Simulation summary

We ran r2SCAN+D3(BJ) on monoclinic W3MoS2Te6 (Pm) (uniaxial strain ε = -1.2% along [100]) and found that its volume is 24.2 A^3/atom.